At the MACE-MPA-0 (machine-learned potential) level, K2Ag2GeSe4 [Fddd] shows a volume per atom of 29.3 Å^3/atom. At the SevenNet-0 (machine-learned potential) level, the Yb-Ga-Al compound YbGa2Al2 [I4/mmm, no. 139] shows a volume per atom of 19.8 Å^3/atom. According to r²SCAN+D3(BJ), the zirconium niobium tin selenide ZrNbSn2Se8 [Pm, no. 6] has a volume per atom of 25.7 Å^3/atom. At the DFT-PBEsol level, Co1 Ga1 Mo4 S3 Se5 [Cm, no. 8] shows a volume per atom of 18.6 Å^3/atom. At the DFT-r2SCAN level, the tantalum titanium iron arsenide TaTi2Fe3As3 [Amm2, no. 38] shows a volume per atom of 13.5 Å^3/atom. At the optB88-vdW level, the palladium niobium sulfide PdNb2S6 [C2/m, no. 12] shows a volume per atom of 19.8 Å^3/atom. At the MACE-MPA-0 (machine-learned potential) level, the Pd-Ni-Au-In compound PdNiAuIn2 [P3m1, no. 156] shows a volume per atom of 18.9 Å^3/atom. At the MACE-MPA-0 (machine-learned potential) level, Ba1 Fe2 P4 Rh2 Sr1 [C222, no. 21] shows a volume per atom of 18.5 Å^3/atom. At the SevenNet-0 (machine-learned potential) level, the niobium tungsten nickel germanide Nb3WNi4Ge4 [Pm, no. 6] shows a volume per atom of 14.3 Å^3/atom. According to DFT-r2SCAN, BaPbFeNbO6 [F-43m] has a volume per atom of 13.1 Å^3/atom. At the DFT-PBEsol level, C1 P1 Zr3 [Cmcm, no. 63] shows a volume per atom of 16.1 Å^3/atom. According to r²SCAN+D3(BJ), Ba6 N6 O1 Os1 Ru1 [R3, no. 146] (remark: doubtful: the cell isn't fully relaxed) has a volume per atom of 21.4 Å^3/atom. At the r²SCAN+SOC level, CsZnAs [P-6m2] shows a volume per atom of 30.7 Å^3/atom. At the DFT-r2SCAN level, Hg3CdTe4 [Pc] shows a volume per atom of 35.5 Å^3/atom. At the DFT-r2SCAN level, IrSb2 [P21/c] shows a volume per atom of 22.4 Å^3/atom. According to r²SCAN+rVV10, the niobium cobalt telluride NbCo2Te3 [P2_1/m, no. 11] has a volume per atom of 23.0 Å^3/atom. According to DFT-r2SCAN, the Ru-Pt compound RuPt8 [I4/mmm, no. 139] (remark: doubtful: the cells may be in different spin or electronic states, so their differences needn't come from the stated change) has a volume per atom of 15.1 Å^3/atom. At the r²SCAN+rVV10 level, ZrTi2Te6 [P-31m] shows a volume per atom of 28.7 Å^3/atom. At the PET-MAD-S 1.6 (machine-learned potential) level, Ti3Nb3C2As2 [Cm] shows a volume per atom of 14.2 Å^3/atom. According to DFT-PBEsol, Cs1 Hg2 Se1 Te3 Tl1 [P1, no. 1] has a volume per atom of 37.9 Å^3/atom. At the DFT-HSE06 level, Nb6TeSe [Pm-3] shows a volume per atom of 17.3 Å^3/atom. According to MACE-MPA-0+D3(BJ) (machine-learned potential), Re1 Se1 Te1 [P-1, no. 2] has a volume per atom of 22.4 Å^3/atom. At the PET-OMat-S (machine-learned potential) level, the barium strontium rhodium hydride BaSr3Rh2H10 [Pmm2, no. 25] shows a volume per atom of 14.6 Å^3/atom. At the DFT-PBEsol level, Au2 Bi1 Na1 Rb3 Sb1 [Pm, no. 6] shows a volume per atom of 34.4 Å^3/atom.